DFT results

Crystal  System  Functional  Remark  Thermochemical threshold energy at 0 K [eV]
gas-phase dissociative electron attachment e⁻ + Mg(NH2)(OiPr) → Mg(NH2) + OiPr⁻  -  ωB97M-V//ωB97X-D3(BJ)  not checked against measurements  2.48
gas-phase dissociative ionization e⁻ + SiMe2(SiMe3) → SiMe2 + SiMe3⁺ + 2 e⁻  -  B2GP-PLYP-D3(BJ)//ωB97X-D3(BJ)  not checked against measurements  8.58
dissociative attachment process e + PdOCl → O + PdCl⁻ in the gas phase  -  ωB97M-V//ωB97X-D3(BJ)  not checked against measurements  0.28
gas-phase dissociative electron attachment e⁻ + tfac → CH3C(O)CHCO⁻ + CF3  parent molecule: the neutral radical of the trifluoroacetylacetonato ligand  PBE0-D3(BJ)//ωB97X-D3(BJ)  not checked against measurements  0.33